{"formula": "hexagonal GaN", "case": "As_N-Be_Ga associate, most favourable atomic arrangement for each defect charge", "xc": "DD-r2SCAN", "remark": "not checked against measurements", "transition level above valence band (+1/0) [eV]": 0.83, "pressure coefficient of the transition level's height above the valence band (+1/0) [meV/GPa]": -1, "pressure coefficient of the transition level's depth below the conduction band (+1/0) [meV/GPa]": 39}
{"formula": "B3 AlP", "case": "I_P center", "xc": "r2SCAN with HSE06 band edges", "remark": "a charge may not be stable", "transition level above valence band (+2/+1) [eV]": 1.89, "transition level below conduction band (+2/+1) [eV]": 0.39, "transition level above valence band (+1/0) [eV]": 2.13, "transition level below conduction band (+1/0) [eV]": 0.15}
{"formula": "zircon-type HfSiO4", "case": "Ge_Hf center, M_tot = 1 μ_B at q = +1, M_tot = 0 μ_B at q = 0", "xc": "DD-r2SCAN", "transition level above valence band (+1/0) [eV]": 1.29, "transition level below conduction band (+1/0) [eV]": 7.30}
{"formula": "α-BeO", "case": "Cd_Be center", "xc": "HSE06", "remark": "a charge may not be stable; the host's gap may be too narrow", "transition level above valence band (0/-1) [eV]": 8.07, "transition level below conduction band (0/-1) [eV]": 1.50, "transition level above valence band (-1/-2) [eV]": 8.15, "transition level below conduction band (-1/-2) [eV]": 1.42}
{"formula": "ScAl7N8", "sg": "Cm", "case": "Pt on Sc's site, an ordered alloy", "xc": "G0W0@r2SCAN + r2SCAN relaxation energies", "remark": "spin-orbit coupling matters here, and is left out; less sure for a partly filled d or f shell; an unsure finite-size correction; the carriers may be the host's own; a charge may not be stable; the host's gap may be too narrow; not converged with the cell's size; not checked against measurements", "transition level above valence band (+3/+2) [eV]": 0.45}
{"formula": "Te1 Zn1", "sg": "F-43m", "case": "Sb_Zn center, most favourable atomic arrangement for each defect charge", "xc": "HSE06", "remark": "not checked against measurements", "transition level above valence band (+2/+1) [eV]": 0.11, "pressure coefficient of the transition level's height above the valence band (+2/+1) [meV/GPa]": -15, "pressure coefficient of the transition level's depth below the conduction band (+2/+1) [meV/GPa]": 124}
{"formula": "MgAl2O4 spinel", "case": "Si_i center", "xc": "r2SCAN with HSE06 band edges", "remark": "a lower state may be missing; the guest may have taken a host atom's site; an unsure finite-size correction; the host's gap may be too narrow", "transition level above valence band (+4/+2) [eV]": 4.53, "transition level below conduction band (+4/+2) [eV]": 2.65}
{"formula": "monoclinic HfO2", "sg": "P21/c", "case": "Si_Hf-Li_i associate, most favourable atomic arrangement for each defect charge", "xc": "HSE06", "remark": "not checked against measurements", "transition level above valence band (+1/-1) [eV]": 4.54, "pressure coefficient of the transition level's height above the valence band (+1/-1) [meV/GPa]": 43, "pressure coefficient of the transition level's depth below the conduction band (+1/-1) [meV/GPa]": -43}
{"formula": "A-type La2O3", "case": "Hf_La center, net magnetization 1 μB (q = 0), 0 μB (q = -1), metastable geometry for q = 0", "xc": "DD-r2SCAN", "remark": "one charge is never the lowest (negative U)", "transition level above valence band (0/-1) [eV]": 5.39, "transition level below conduction band (0/-1) [eV]": 0.64}
{"formula": "YAG (Y3Al5O12)", "sg": "Ia-3d", "case": "Ba on Y's site", "xc": "r2SCAN with HSE06 band edges + a polaron self-interaction correction", "remark": "the host's gap may be too narrow; this method missed its lab check", "transition level above valence band (0/-1) [eV]": 1.59, "transition level below conduction band (0/-1) [eV]": 4.66}
{"formula": "paraguanajuatite (Bi2Se3)", "case": "Nb_Bi center", "xc": "G0W0@r2SCAN + r2SCAN+rVV10 relaxation energies", "remark": "spin-orbit coupling matters here, and is left out; less sure for a partly filled d or f shell; not converged with the cell's size; not checked against measurements", "transition level above valence band (+2/+1) [eV]": 0.73}
{"formula": "alpha-Ga2O3", "sg": "R-3c", "case": "Mn_i center", "xc": "HSE06", "remark": "a lower state may be missing; less sure for a partly filled d or f shell; the host's gap may be too narrow; this method missed its lab check", "transition level above valence band (+4/+3) [eV]": 1.73, "transition level below conduction band (+4/+3) [eV]": 2.90, "transition level above valence band (+3/+2) [eV]": 2.69, "transition level below conduction band (+3/+2) [eV]": 1.95, "transition level above valence band (+2/+1) [eV]": 4.24, "transition level below conduction band (+2/+1) [eV]": 0.40}
{"formula": "α-Al2O3", "sg": "R-3c", "case": "Cl on O's site next to Ge on Al's site, in its lowest form at each charge", "xc": "DD-r2SCAN", "remark": "not checked against measurements", "transition level above valence band (-1/-2) [eV]": 8.88, "pressure coefficient of the transition level's height above the valence band (-1/-2) [meV/GPa]": 32, "pressure coefficient of the transition level's depth below the conduction band (-1/-2) [meV/GPa]": 18}
{"formula": "2H-AlN", "case": "Sb_N center, M_tot = 0 μ_B at q = 0, M_tot = 1 μ_B at q = -1", "xc": "DD-r2SCAN", "transition level above valence band (0/-1) [eV]": 6.06, "transition level below conduction band (0/-1) [eV]": 0.59}
{"formula": "1T-HfS2", "case": "Ru_i center", "xc": "HSE06", "remark": "a lower state may be missing; less sure for a partly filled d or f shell; a charge may not be stable; this method missed its lab check", "transition level above valence band (0/-1) [eV]": 1.76, "transition level below conduction band (0/-1) [eV]": 0.10}
{"formula": "m-ZrO2", "case": "N_O center, O site, CN = 3 (Zr), d_avg = 2.09 Å, M = 1 μB (q = +4), 0 μB (q = +3), metastable at q = +4", "xc": "HISS", "remark": "it has rearranged away from the named sites; one charge is never the lowest (negative U); the spin is unsure; this method missed its lab check", "transition level above valence band (+4/+3) [eV]": 1.97, "transition level below conduction band (+4/+3) [eV]": 4.17}